{"formula": "anatase cell of 8 TiO2 units with 1 Pb and 2 Ta occupying Ti positions", "case": "lowest arrangement found, stress-free, space group P2, the ideal anatase cell's axes a ≤ b", "xc": "GGA-PBEsol", "remark": "the same calculation in PBEsol on the r2SCAN+rVV10 structure missed its lab check", "aa component of the electronic dielectric tensor": 5.95, "relative permittivity at optical frequencies for E ∥ b": 5.95, "clamped-ion dielectric constant in the c direction": 5.49}
{"formula": "benzene adsorbed on bare Ge(100), with buckled dimers (p(2×2))", "case": "coverage 0.78 per nm², intact", "xc": "RPBE-D3//r2SCAN+rVV10", "remark": "the same calculation in r2SCAN+rVV10 missed its lab check", "ΔE_ads (negative means binding) [eV]": -0.15}
{"formula": "In-Ga-O in the amorphous phase (In:Ga at. ratio 1:2)", "case": "In atom (bonded to 6 O; 3.87 Å from the defect) at interstitial H (charge -1; as H on metal; nearest metals In at 1.8 Å, Ga at 1.9 Å, Ga at 3.2 Å, In at 3.3 Å and Ga at 3.7 Å)", "xc": "HSE06 on r2SCAN geometries", "remark": "such values missed their lab check, which had only other elements; a learned potential made the glass; usually not the lowest form at this charge", "¹¹⁵In quadrupolar coupling constant C_Q [MHz]": 173}
{"formula": "the gas-phase dissociative electron attachment e⁻ + IrCl3(OH) → IrCl2(OH) + Cl⁻", "xc": "r2SCAN-D4//ωB97X-D3(BJ)", "remark": "not checked against measurements; a ground state's spin is unsure", "E_th (thermochemical, 0 K) [eV]": -0.71}
{"formula": "silver(I) orthoborate", "sg": "R32", "case": "r2SCAN structure", "xc": "LAK", "remark": "its Fermi surface is small, so slight doping could change this greatly; the lattice has imaginary phonons at 295 K in one or more functionals", "a-axis ρ₀λ figure of merit in the constant-mean-free-path approximation [×10⁻¹⁶ Ω m²]": 172, "resistivity–mean free path product for transport along c, constant-λ approximation [×10⁻¹⁶ Ω m²]": 160, "ρλ (constant λ, from direction-averaged σ) [×10⁻¹⁶ Ω m²]": 168}
{"formula": "amorphous multicomponent oxide with In, Ga and Zn cations in a mole ratio of 4:2:3", "case": "H atom (neighbours In at 1.78 Å (which has 4 O), Zn at 1.82 Å (4 O); nearest O at 2.38 and 2.56 Å) at interstitial H (charge -1; as H on metal; nearest metals In at 1.8 Å, Zn at 1.8 Å, Ga at 2.8 Å, In at 2.9 Å and Zn at 3.0 Å)", "xc": "r²SCAN", "remark": "such values missed their lab check, which had only other elements; a learned potential made the glass; usually not the lowest form at this charge", "C_Q(²H) [MHz]": 0.062, "EFG asymmetry parameter η": 0.17}
{"formula": "aqueous cleavage of the Si-O bond of Si(OSiH3)(OH)2-OSiH3 (a cluster model of SiO2) by water (helped by NH4⁺)", "case": "3 further explicit waters, etchant at 1 mol/L, associative path", "xc": "PBE0-D3(BJ)/SMD//B3LYP-D4", "remark": "this method missed its lab check; the change with temperature is unreliable", "lg(k/s⁻¹) per bond from Eyring theory at 80 °C and c(etchant) = 1 mol/L": -2.3}
{"formula": "Al", "sg": "Fm-3m", "case": "Ru-N pair (Ru on Al's site and interstitial N), 108-site supercell, 3.45 Å apart, sharing 2 host neighbours, N beside 4 Al", "xc": "r²SCAN", "shortest N-Al interatomic distance [Å]": 1.83}